Simulation summary

Task: estimate the HSE06 result for an interstitial nitrogen atom in AlGa3P4 [P-43m] (ordered alloy) (remark: a lower state may be missing; a charge may not be stable; this method missed its lab check).
Answer: transition level above valence band (+2/+1) 0.13 eV, transition level below conduction band (+2/+1) 2.15 eV, transition level above valence band (+1/0) 0.31 eV and transition level below conduction band (+1/0) 1.98 eV